First-principles data

Within r²SCAN+rVV10, a polar Pca2_1 Hf₀.₅Zr₀.₅O₂(001) slab between the (110) faces of two molybdenum electrodes shorted together (6 cation planes thick, ordered alloy, bcc Mo strained to fit the film, abrupt single-domain model, polarization counted from cubic fluorite, at the interface that the polarization points away from) (remark: not checked against measurements) is found to have an areal number density of film O to electrode Mo contacts of 18.9 per nm², a minimum distance between O in the film and Mo in the electrode of 2.07 Å, a mean interfacial bond length between film O and electrode Mo of 2.19 Å, an areal number density of film Hf to electrode Mo contacts of 12.6 per nm², a minimum distance between Hf in the film and Mo in the electrode of 2.93 Å and a mean interfacial bond length between film Hf and electrode Mo of 3.41 Å.